At the r²SCAN+U level, Mg2InWO6 (space group P1) shows a mean spins with what they induce (W) of 1 μB.

At the r2SCAN meta-GGA level, FeTaO$_4$ (space group Pnc2) shows a mean spins with what they induce (Fe) of 4.86 μB.

At the r²SCAN+U level, Li2MnSiO4 (space group Pmn21) shows a mean spins with what they induce (Mn) of 5 μB.

At the r²SCAN+U level, Bi2MnTiO6 (space group R3) shows a mean spins with what they induce (Mn) of 5 μB.

At the r²SCAN+U level, Li$_2$MgNiF$_6$ (space group R3) shows a mean spins with what they induce (Ni) of 2 μB.

At the r2SCAN meta-GGA level, V$_2$SnC (space group R-3m) shows a mean spins with what they induce (V) of 1.01 μB.

At the r2SCAN meta-GGA level, Ba$_2$BiRuO$_6$ (space group Fm-3m) shows a mean spins with what they induce (Ru) of 3 μB.

According to r2SCAN meta-GGA, Pt$_2$NiGe (space group P4/mmm) has a mean spins with what they induce (Ni) of 0.57 μB.

According to r²SCAN+U, BaCrF5 (space group C2/c) has a mean spins with what they induce (Cr) of 3 μB.

At the r2SCAN meta-GGA level, AlTaW$_2$O$_8$ (space group P2/c) shows a mean spins with what they induce (W) of 1.38 μB.

At the r²SCAN+U+rVV10 level, GdCrCl$_6$ (space group C2) shows a mean spins with what they induce (Gd) of 7 μB and a mean spins with what they induce (Cr) of 3 μB.

According to r²SCAN+U, VOF (space group P2$_1$/c) has a mean spins with what they induce (V) of 2 μB.

At the r²SCAN+U+rVV10 level, CsRbFeI$_4$ (space group P-1) shows a mean spins with what they induce (Fe) of 4 μB.

According to r2SCAN meta-GGA, Sc4As3 (space group I-43d) has a mean spins with what they induce (Sc) of 0.64 μB.

According to r2SCAN meta-GGA, Sr$_3$Mn$_2$O$_5$Cl$_2$ (space group I4/mmm) has a mean spins with what they induce (Mn) of 3.99 μB.

At the r²SCAN+U+rVV10 level, Ti$_3$SeCl$_7$ (space group P3) shows a mean spins with what they induce (Ti) of 1 μB.